Computed values

r2SCAN molecular dynamics predicts that the recoil ejection of HfBr2 from the surface of monoclinic HfO$_2$($\bar{1}$11), initially bare, with O replaced by 2 Br at 0.8 per nm² (18.18 eV recoil along the outward surface normal applied to HfBr$_2$ as a unit, bridging ligands included, 5 Hf-O and 3 Br-Hf surface bonds, Hf 1.98 Å beneath the topmost atom, 1.31 nm² supercell, T = 0 K, single MD trajectory, fragment taken as the kicked atoms with any ligands carried along, less any that detached) has a Δz$_{frag}$ at t = 16.56 fs of 0.52 Å, a Δz$_{frag}$ at t = 34.43 fs of 1.03 Å, a Δz$_{frag}$ at t = 55.43 fs of 1.56 Å, a Δz$_{frag}$ at t = 76.43 fs of 2.03 Å, a Δz$_{frag}$ at t = 103.42 fs of 2.55 Å and a Δz$_{frag}$ at t = 133.42 fs of 3.03 Å.